Simulation summary

Task: estimate the rev-vdW-DF2//r²SCAN+rVV10 result for the reaction BCl3(g) + H* → BCl2* + HCl(g) (exchange with a surface group; the two bonds swap partners) at a surface Si atom on H-covered Si(001)-2×1 (2.36 nm² cell) (remark: not checked against measurements).
Answer: adsorption energy before reaction (negative if bound) -0.26 eV, reaction energy (from the separated reactants to the separated products) 0.53 eV, reaction energy (from the separated reactants to the adsorbed products, before desorption) 0.37 eV and desorption energy of the gaseous product 0.16 eV

Q: What does RPBE//r²SCAN+rVV10 give for the etch step (*O)GeF3 + H2O(g) → *OH + GeF3(OH)(g) (H2O breaking the last Ge-O back bond; once the site has reacted with 2 HF; Ge in place of the reacting Si atom; the site also has a dative bond to *OH) on α-cristobalite SiO2(101) surface with 4.9 single silanols/nm² (cell area 1.63 nm²) (remark: not checked against measurements)?
A: The adsorption energy before reaction (negative if bound) is -0.18 eV, the reaction energy (from the separated reactants to the separated products) is -0.60 eV, the reaction energy (from the separated reactants to the separated products, at the best site found) is -0.64 eV, the reaction energy (from the separated reactants to the adsorbed products, before desorption) is -0.70 eV and the desorption energy of the gaseous product is 0.10 eV.